{"formula": "PrNi2Sb2", "sg": "#129", "xc": "r2SCAN", "L* value": 77, "CIELAB a*": -1, "b* value": 5, "CIELAB chroma C*": 5}
{"formula": "BiMg2IrO8", "sg": "#65", "xc": "HSE06", "theoretical minimum direct energy gap [eV]": 1.09, "theoretical SOC-corrected band gap [eV]": 0.61, "theoretical min. direct gap (incl. SOC) [eV]": 1.12}
{"formula": "Ba2ZnSn3", "sg": "Pmm2", "xc": "r2SCAN", "Ba 5p orbital occupancy per atom": 6.0, "DOS-weighted average of E − E_F over occupied Ba 5p states [eV]": -14.13, "Zn 3d orbital occupancy per atom": 10, "DOS-weighted average of E − E_F over occupied Zn 3d states [eV]": -7.83, "Sn 5s orbital occupancy per atom": 1.6, "DOS-weighted average of E − E_F over occupied Sn 5s states [eV]": -7.72}
{"formula": "Pd2Au3Bi4", "sg": "#12", "xc": "r2SCAN", "volume per atom [Å^3/atom]": 23.2}